compound & system & method & remark & frozen-atom removal energy (to take neutral Br far away with every atom frozen) [eV] \\
\hline
(111) face of silicon with Br at a coverage of 2.6 nm⁻² substituting for H in an original termination of one H per outermost atom & recoil ejection of Br from the surface, momentum imparted along the outward normal to the topmost atom, Br, held to the surface by 1 Br-Si bond, 1.15 nm² surface cell at 0 K & RPBE on r2SCAN geometries & the same calculation in r2SCAN missed its lab check on differences between elements' cohesive energies & 3.33 \\